Compound; Symmetry; Method; Compression modulus [GPa]
Ti5W3; Cmmm; PET-MAD-S 1.6 (machine-learned potential); 161